Task: estimate the r2SCAN+rVV10//rev-vdW-DF2 result for the reaction AlH3(N(CH3)3)* → AlH2(N(CH3)3)* + H* on Al-terminated Ni2Al3(10-11) (remark: this method puts whole depositions too far uphill).
Answer: reaction energy with each species adsorbed separately 0.17 eV

Task: estimate the r2SCAN+rVV10 result for an S vacancy near the interface of amorphous Al2O3 on monolayer MoS2 (1.5 Å into the monolayer MoS2 from interface 1, at a site bonded to 3 Mo, Fermi level at the VBM of monolayer MoS2, against orthorhombic S8) (remark: one site in one model; a broken-symmetry spin state; not checked against measurements).
Answer: E_form(q = -1) 4.32 eV

Task: estimate the LC-ωPBE-D3(BJ)/SMD//B3LYP-D4 result for the aqueous cleavage of the Si-N bond of Si(OH)3-NHSi(OH)3 (a cluster model of silicon nitride) by water (helped by NH3) (3 further explicit waters, etchant at 1 mol/L, associative path) (remark: this method missed its lab check).
Answer: free energy of the pre-reaction complex with respect to the isolated reactants at 25 °C 8.8 kJ/mol, Gibbs free energy of the first transition state (Si-O bond formation and H transfer) relative to the separated reactants at 25 °C 54.4 kJ/mol, free energy of intermediate 1 (adduct) at 25 °C with respect to the separated reactants 40.1 kJ/mol, G_rel of the 2nd TS (H transfer, 25 °C, reference: reactants at infinite separation) 54.8 kJ/mol, Gibbs free energy of the second intermediate (adduct) relative to the separated reactants at 25 °C 20.6 kJ/mol and G(TS3, Si-N breaking) − ΣG(isolated reactants) at 25 °C 26.6 kJ/mol

Task: estimate the r²SCAN result for an O atom (bonded to 2 In and 2 Zn at 1.96 to 2.24 Å) in indium zinc oxide (amorphous, 1 In per 1 Zn) (defect-free, melt-quenched sample 5) (remark: such values missed their lab check; a learned potential made the glass).
Answer: C_Q (e²qQ/h) of ¹⁷O -3.41 MHz and quadrupole asymmetry parameter η 0.59

Q: What does rev-vdW-DF2 give for the reaction Rh(acac)(cod)* → Rh(acac)* + cod* on Rh(211) precovered with 4.5 Si per nm² (1.78 nm² cell, acac: acetylacetonate, cod: 1,5-cyclooctadiene) (remark: this method missed its lab check on clean surfaces' barriers; the clean surface was searched harder than the layer; DFT didn't follow the whole path; it binds differently on the clean surface)?
A: The coverage-induced shift of the transition-state energy from its clean-surface value, both relative to the gas phase is 0.75 eV.

Q: What does r²SCAN give for the 11 O atoms (those within 4 Å of the defect) at an O vacancy (charge 0; the missing O was bonded to 1 Ga and 2 Zn; nearest metals Ga at 1.4 Å, Zn at 1.5 Å, Zn at 2.1 Å, Zn at 3.1 Å and In at 3.5 Å) in amorphous phase of In-Ga-Zn-O with 2:1:3 cation stoichiometry (remark: not checked against measurements; a learned potential made the glass)?
A: The average initial-state O 1s core-level binding energy shift relative to the same atoms in the defect-free structure is 0.05 eV.

Q: What does r2SCAN+rVV10//rev-vdW-DF2 give for the reaction 7.17 W(s) + W(CO)6(g) → 0.1277 W17O47(s) + 6 WC(s) (remark: this method missed its lab check, putting depositions too far uphill)?
A: The electronic contribution to the reaction energy is -12.88 eV, the free energy change of the reaction at 200 °C, 1 bar of each gas is -11.08 eV, the free energy change of the reaction at 300 °C, 1 bar of each gas is -10.67 eV and the free energy change of the reaction at 400 °C, 1 bar of each gas is -10.25 eV.

Q: What does HSE give for Sc on Dy's site in Dy2O3 [Ia-3] (on the 8a site with 6 O neighbours at a mean 2.28 Å) (remark: a further charge may be stable)?
A: The sole stable charge state is 0.00 e.

Q: What does HSE give for Al on Hf's site near the interface of amorphous HfO2 on amorphous Al2O3 (1.1 Å into the amorphous HfO2 from interface 2, at a site bonded to 6 O) (remark: one site in one model)?
A: The net spin moment, q = 0 is 1 μ_B, the length of the shortest bond formed by the Al atom, with O, charge state 0 is 1.869 angstrom, the IAO atomic charge of Al for the defect in charge state 0 is 1.19 e and the max. Hirshfeld spin per atom (O, q = 0) is 0.68 μ_B.

Q: What does binary-encounter-Bethe (BEB) theory on G0W0 levels//ωB97X-D3(BJ) give for gaseous CFCl2Br (name: bromodichlorofluoromethane) (remark: not checked against measurements)?
A: The electron impact energy at maximum σ_ion is 75 eV.

Task: estimate the harmonic transition-state theory on r2SCAN+rVV10//rev-vdW-DF2 result for CH3CH2I* → CH3CHI* + H* on Mo(110) already carrying 5.3 × 10¹⁴ I adatoms/cm² (A = 1.12 nm²) (remark: the same calculation in rev-vdW-DF2 missed its lab check on clean surfaces' barriers; the layer rearranges into a higher form than its reference, and a lower one may exist; the barrier may be too high, as the path starts above the reactants' lowest state).
Answer: log10 of the site-normalized backward rate constant in s⁻¹ at unit coverages, 300 °C 6.7

Q: What does RPBE give for Ag3Sn [Pmmn] (D0a, b < c < a, uniaxial tension along [001], other stresses relaxed) (remark: past the first instability in r2SCAN)?
A: The true stress at 17.5% tensile strain is 3.66 GPa, the true stress at 20% tensile strain is 3.80 GPa, the true stress at 22.5% tensile strain is 3.85 GPa, the true stress at 25% tensile strain is 3.83 GPa, the true stress at 27.5% tensile strain is 3.83 GPa and the true stress at 30% tensile strain is 3.56 GPa.